First-principles data

Q: What does a collision-limit estimate on ωB97M-V//PBE0-D3(BJ) give for the gas-phase reaction Al(iPr-fmd)3 → Al(iPr-fmd)2 + iPr-fmd (iPr-fmd: N,N'-diisopropylformamidinato) (remark: not checked against measurements)?
A: The log10 of an upper bound on the high-pressure rate constant in s⁻¹ (200 °C) is -31.4, the log10 of an upper bound on the high-pressure rate constant in s⁻¹ (300 °C) is -22.0 and the log10 of an upper bound on the high-pressure rate constant in s⁻¹ (400 °C) is -15.3.

Q: What does a collision-limit estimate on r2SCAN-D4//PBE0-D3(BJ) give for the gas-phase reaction GeMe3(CH2tBu) → GeMe3 + CH2tBu (remark: not checked against measurements)?
A: The log10 of an upper bound on the high-pressure rate constant in s⁻¹ (200 °C) is -12.1, the log10 of an upper bound on the high-pressure rate constant in s⁻¹ (300 °C) is -6.4 and the log10 of an upper bound on the high-pressure rate constant in s⁻¹ (400 °C) is -2.5.

Task: estimate the a collision-limit estimate on ωB97M(2)//PBE0-D3(BJ) result for the gas-phase reaction Cu(C5Me5)2 → Cu(C5Me5) + C5Me5 (remark: not checked against measurements; the functionals disagree widely).
Answer: log10 of an upper bound on the high-pressure rate constant in s⁻¹ (200 °C) -6.8, log10 of an upper bound on the high-pressure rate constant in s⁻¹ (300 °C) -2.1 and log10 of an upper bound on the high-pressure rate constant in s⁻¹ (400 °C) 1.2

Task: estimate the a collision-limit estimate on r2SCAN-D4//PBE0-D3(BJ) result for the gas-phase reaction SeMe(iPr) → SeMe + iPr (remark: not checked against measurements).
Answer: log10 of an upper bound on the high-pressure rate constant in s⁻¹ (200 °C) -6.0, log10 of an upper bound on the high-pressure rate constant in s⁻¹ (300 °C) -1.6 and log10 of an upper bound on the high-pressure rate constant in s⁻¹ (400 °C) 1.4

Task: estimate the a collision-limit estimate on CCSD(T)//PBE0-D3(BJ) result for the gas-phase reaction Hf(tBu)(OMe)3 → Hf(OMe)3 + tBu (remark: not checked against measurements).
Answer: log10 of an upper bound on the high-pressure rate constant in s⁻¹ (200 °C) -8.8, log10 of an upper bound on the high-pressure rate constant in s⁻¹ (300 °C) -3.5 and log10 of an upper bound on the high-pressure rate constant in s⁻¹ (400 °C) 0.2

Q: What does a collision-limit estimate on PBE0-D3(BJ) give for the gas-phase reaction Mo(EtCp)2H2 → Mo(EtCp)2H + H (remark: not checked against measurements)?
A: The log10 of an upper bound on the high-pressure rate constant in s⁻¹ (200 °C) is -12.6, the log10 of an upper bound on the high-pressure rate constant in s⁻¹ (300 °C) is -7.4 and the log10 of an upper bound on the high-pressure rate constant in s⁻¹ (400 °C) is -3.8.

Q: What does a collision-limit estimate on ωB97M(2)//PBE0-D3(BJ) give for the gas-phase reaction InMe2(SH) → InMe2 + SH (remark: not checked against measurements)?
A: The log10 of an upper bound on the high-pressure rate constant in s⁻¹ (200 °C) is -19.7, the log10 of an upper bound on the high-pressure rate constant in s⁻¹ (300 °C) is -13.2 and the log10 of an upper bound on the high-pressure rate constant in s⁻¹ (400 °C) is -8.7.

Q: What does a collision-limit estimate on CCSD(T)//PBE0-D3(BJ) give for the gas-phase reaction As(CF3)Cl2 → AsCl2 + CF3 (remark: not checked against measurements)?
A: The log10 of an upper bound on the high-pressure rate constant in s⁻¹ (200 °C) is -6.9, the log10 of an upper bound on the high-pressure rate constant in s⁻¹ (300 °C) is -2.4 and the log10 of an upper bound on the high-pressure rate constant in s⁻¹ (400 °C) is 0.8.

Task: estimate the a collision-limit estimate on ωB97M(2)//PBE0-D3(BJ) result for the gas-phase reaction Sc(SiH3)3 → Sc(SiH3)2 + SiH3 (remark: not checked against measurements).
Answer: log10 of an upper bound on the high-pressure rate constant in s⁻¹ (200 °C) -6.4, log10 of an upper bound on the high-pressure rate constant in s⁻¹ (300 °C) -2.3 and log10 of an upper bound on the high-pressure rate constant in s⁻¹ (400 °C) 0.5

Q: What does a collision-limit estimate on ωB97M(2)//PBE0-D3(BJ) give for the gas-phase reaction Ta(nPr)F4 → TaF4 + nPr (remark: not checked against measurements)?
A: The log10 of an upper bound on the high-pressure rate constant in s⁻¹ (200 °C) is -11.8, the log10 of an upper bound on the high-pressure rate constant in s⁻¹ (300 °C) is -6.3 and the log10 of an upper bound on the high-pressure rate constant in s⁻¹ (400 °C) is -2.5.

Task: estimate the a collision-limit estimate on r2SCAN-D4//PBE0-D3(BJ) result for the gas-phase reaction In(OMe) → In + OMe (remark: not checked against measurements; spin-orbit coupling is treated only roughly).
Answer: log10 of an upper bound on the high-pressure rate constant in s⁻¹ (200 °C) -19.8, log10 of an upper bound on the high-pressure rate constant in s⁻¹ (300 °C) -13.6 and log10 of an upper bound on the high-pressure rate constant in s⁻¹ (400 °C) -9.2

Task: estimate the a collision-limit estimate on ωB97M(2)//PBE0-D3(BJ) result for the gas-phase reaction W(NEt2)6 → W(NEt2)5 + NEt2 (remark: not checked against measurements).
Answer: log10 of an upper bound on the high-pressure rate constant in s⁻¹ (200 °C) 0.7, log10 of an upper bound on the high-pressure rate constant in s⁻¹ (300 °C) 4.5 and log10 of an upper bound on the high-pressure rate constant in s⁻¹ (400 °C) 7.2

Task: estimate the a collision-limit estimate on r2SCAN-D4//PBE0-D3(BJ) result for the gas-phase reaction AlMe2Cl → AlMeCl + Me (remark: not checked against measurements).
Answer: log10 of an upper bound on the high-pressure rate constant in s⁻¹ (200 °C) -17.3, log10 of an upper bound on the high-pressure rate constant in s⁻¹ (300 °C) -11.2 and log10 of an upper bound on the high-pressure rate constant in s⁻¹ (400 °C) -6.8

Q: What does a collision-limit estimate on CCSD(T)//PBE0-D3(BJ) give for the gas-phase reaction SeH(hmds) → SeH + hmds (hmds: bis(trimethylsilyl)amido) (remark: not checked against measurements)?
A: The log10 of an upper bound on the high-pressure rate constant in s⁻¹ (200 °C) is -9.6, the log10 of an upper bound on the high-pressure rate constant in s⁻¹ (300 °C) is -4.7 and the log10 of an upper bound on the high-pressure rate constant in s⁻¹ (400 °C) is -1.3.

Q: What does a collision-limit estimate on r2SCAN-D4//PBE0-D3(BJ) give for the gas-phase reaction InMe2(nPr) → InMe2 + nPr (remark: not checked against measurements)?
A: The log10 of an upper bound on the high-pressure rate constant in s⁻¹ (200 °C) is -4.7, the log10 of an upper bound on the high-pressure rate constant in s⁻¹ (300 °C) is -0.5 and the log10 of an upper bound on the high-pressure rate constant in s⁻¹ (400 °C) is 2.5.

Q: What does a collision-limit estimate on CCSD(T)//PBE0-D3(BJ) give for the gas-phase reaction Rh(Me-amd)(C2H4)2 → Rh(Me-amd)(C2H4) + C2H4 (Me-amd: N,N'-dimethylacetamidinato) (remark: not checked against measurements)?
A: The log10 of an upper bound on the high-pressure rate constant in s⁻¹ (200 °C) is 0.1, the log10 of an upper bound on the high-pressure rate constant in s⁻¹ (300 °C) is 3.3 and the log10 of an upper bound on the high-pressure rate constant in s⁻¹ (400 °C) is 5.5.